DFT results

clean monoclinic HfO₂(1̄11) slab, F atom (bonded to Hf of the surface) of reacted SiF4 (split into F3Si (on Hf and O) and F (on Hf)), θ = 0.76 nm⁻² by r2SCAN+rVV10 (remark: other products may be lower) => F(adsorbate)-Hf(surface) bond distance 2.03 Å, Δz above the uppermost heavy atom of the adsorbate-free surface 0.3 Å